Computed values

[DFT-r2SCAN] rearranged amorphous Al2O3 with OH, then modified by adding 0.9 HCl per nm², recoil ejection of AlCl from the surface, kick along the outward normal to the group fragment of 1 Al and 1 Cl as a whole, which has 4 Al-O bonds to the surface and whose Al lies 2.50 Å below the highest atom, 1.11 nm² cell at 0 K (remark: a learned potential made the glass): pre-kick mean Al-O bond length to the surface = 1.92 Å, initial Al-Cl bond length within the group = 2.18 Å, total QTAIM charge of the group prior to recoil = 1.65 e, Bader partial charge on the recoil aluminum atom before it is kicked = 2.49 e, average net atomic charge (Bader) per O atom bonded to it before the recoil is applied = -1.65 e
[r2SCAN-D4//ωB97X-D3(BJ)] the gas-phase ligand exchange CoCl2 + SiH2Cl2 → CoHCl + SiHCl3 (remark: not checked against measurements; the saddle lies below the separated products): ΔH_act at 298 K (quartet PES, separated reactants as zero) = 36.8 kJ/mol
[LAK on r2SCAN geometries] amorphous In-Ga oxide (In:Ga = 1:1), In atom (bonded to 5 O; to 6 O without the defect; 2.60 Å from the defect) at an O vacancy (charge +2; the missing O was bonded to 3 In and 1 Ga; nearest metals In at 2.1 Å, Ga at 2.2 Å, In at 2.3 Å, In at 2.6 Å and Ga at 3.4 Å) (remark: such values missed their lab check, which had only other elements; a learned potential made the glass): C_Q(¹¹⁵In) = 177 MHz
[HSE06 ΔSCF] amorphous Al2O3 on amorphous InGaZn4O7, O atom (bonded to 3 Al at 1.73 to 2.00 Å; 2.4 Å from the defect's centre; 2.1 Å into the amorphous Al2O3 from the interface) at Zn on Al's site (charge -1; 0.2 Å into the amorphous InGaZn4O7 from the interface) in a stack (remark: atoms' shifts narrowly missed their lab check; one small model of the interface): O 1s core-level shift with respect to the mean binding energy in the interior of a-Al2O3 without the defect = -1.18 eV